Calculated properties

Ni13Ga3Ge6 (P3121) was studied in r2SCAN, where its DOS(E_F) equals 0.42 per eV per atom.